Formula & Space group & Case & Theory & Remark & Result \\
\hline
alpha-Al$_2$O$_3$ & R$\bar{3}$c & pair made of a lanthanum dopant on an aluminum site and an oxygen self-interstitial, lowest formation energy configuration for each q & HSE06 & not checked against measurements & lowest principal value of the elastic dipole (positive if it expands the crystal) (charge -2, Fermi level at the valence band top) 21.1 eV; middle principal value of the elastic dipole (positive if it expands the crystal) (charge -2, Fermi level at the valence band top) 57.7 eV; highest principal value of the elastic dipole (positive if it expands the crystal) (charge -2, Fermi level at the valence band top) 62.4 eV \\
monoclinic HfO$_2$ & P2$_1$/c & pair made of an aluminum dopant on a hafnium site and a niobium dopant on a hafnium site, lowest formation energy configuration for each q & r²SCAN & not checked against measurements & lowest principal value of the elastic dipole (positive if it expands the crystal) (charge 0) -18.7 eV; middle principal value of the elastic dipole (positive if it expands the crystal) (charge 0) -10.3 eV; highest principal value of the elastic dipole (positive if it expands the crystal) (charge 0) -4.8 eV \\
4H-SiC & - & pair made of a boron dopant on a silicon site and a beryllium dopant on a silicon site, lowest formation energy configuration for each q & DD-r2SCAN & not checked against measurements & lowest principal value of the elastic dipole (positive if it expands the crystal) (charge -1, Fermi level at the valence band top) -13.3 eV; middle principal value of the elastic dipole (positive if it expands the crystal) (charge -1, Fermi level at the valence band top) -7.9 eV; highest principal value of the elastic dipole (positive if it expands the crystal) (charge -1, Fermi level at the valence band top) -2.9 eV \\
monoclinic ZrO2 & P21/c & Mg on Zr's site next to Nb on Zr's site, in its lowest form at each charge & DD-r2SCAN & not checked against measurements & lowest principal value of the elastic dipole (positive if it expands the crystal) (charge -1, Fermi level at the valence band top) -9.8 eV; middle principal value of the elastic dipole (positive if it expands the crystal) (charge -1, Fermi level at the valence band top) -4.8 eV; highest principal value of the elastic dipole (positive if it expands the crystal) (charge -1, Fermi level at the valence band top) -2.7 eV \\